DFT results

Q: What does BEEF-vdW give for LaNi₆Ge₄ (#187) (compare: mixture)?
A: The DFT formation energy E_form (BEEF-vdW) is -0.433 eV atom⁻¹, the standard deviation σ_BEEF of the formation energy E_f is 0.101 eV atom⁻¹, the spread of ΔE = E − E(competing-phase mixture) is 27 meV per atom and the fraction of the ensemble in which it is lower in energy than the mixture of competing phases is 34 %.

Q: What does BEEF-vdW give for InSb2Se (P4/mmm) (compare: mixture) (remark: relaxed again to a volume 8% larger than its try's)?
A: The DFT formation energy E_form (BEEF-vdW) is -0.134 eV atom⁻¹, the standard deviation σ_BEEF of the formation energy E_f is 0.058 eV atom⁻¹, the spread of ΔE = E − E(competing-phase mixture) is 43 meV per atom and the fraction of the ensemble in which it is lower in energy than the mixture of competing phases is 0.00 %.

Q: What does BEEF-vdW give for V4GaC2 (P63/mmc) (compare: mixture)?
A: The DFT formation energy E_form (BEEF-vdW) is -0.473 eV atom⁻¹, the standard deviation σ_BEEF of the formation energy E_f is 0.140 eV atom⁻¹, the spread of ΔE = E − E(competing-phase mixture) is 4 meV per atom and the fraction of the ensemble in which it is lower in energy than the mixture of competing phases is 33 %.

Q: What does BEEF-vdW give for monoclinic Y₄Al₂O₉ (compare: mixture)?
A: The DFT formation energy E_form (BEEF-vdW) is -3.457 eV atom⁻¹, the standard deviation σ_BEEF of the formation energy E_f is 0.352 eV atom⁻¹, the spread of ΔE = E − E(competing-phase mixture) is 28 meV per atom and the fraction of the ensemble in which it is lower in energy than the mixture of competing phases is 66 %.

Q: What does BEEF-vdW give for CoHf₂N₂ (#139) (compare: mixture)?
A: The DFT formation energy E_form (BEEF-vdW) is -1.317 eV atom⁻¹, the standard deviation σ_BEEF of the formation energy E_f is 0.182 eV atom⁻¹, the spread of ΔE = E − E(competing-phase mixture) is 13 meV per atom and the fraction of the ensemble in which it is lower in energy than the mixture of competing phases is 86 %.

Q: What does BEEF-vdW give for CaYSi2 (Amm2) (compare: mixture)?
A: The DFT formation energy E_form (BEEF-vdW) is -0.637 eV atom⁻¹, the standard deviation σ_BEEF of the formation energy E_f is 0.097 eV atom⁻¹, the spread of ΔE = E − E(competing-phase mixture) is 13 meV per atom and the fraction of the ensemble in which it is lower in energy than the mixture of competing phases is 0.00 %.

Q: What does BEEF-vdW give for BaLaSn (#139) (compare: mixture)?
A: The DFT formation energy E_form (BEEF-vdW) is -0.592 eV atom⁻¹, the standard deviation σ_BEEF of the formation energy E_f is 0.095 eV atom⁻¹, the spread of ΔE = E − E(competing-phase mixture) is 23 meV per atom and the fraction of the ensemble in which it is lower in energy than the mixture of competing phases is 10 %.

Q: What does BEEF-vdW give for Ti₄TaN₄ (#87) (compare: mixture)?
A: The DFT formation energy E_form (BEEF-vdW) is -1.435 eV atom⁻¹, the standard deviation σ_BEEF of the formation energy E_f is 0.202 eV atom⁻¹, the spread of ΔE = E − E(competing-phase mixture) is 6 meV per atom and the fraction of the ensemble in which it is lower in energy than the mixture of competing phases is 0.00 %.

Task: estimate the BEEF-vdW result for Ca₃Ag₃Zn₈ (#71) (compare: mixture) (remark: relaxed again to a volume 10% larger than its try's).
Answer: DFT formation energy E_form (BEEF-vdW) -0.255 eV atom⁻¹, standard deviation σ_BEEF of the formation energy E_f 0.077 eV atom⁻¹, spread of ΔE = E − E(competing-phase mixture) 16 meV per atom and fraction of the ensemble in which it is lower in energy than the mixture of competing phases 57 %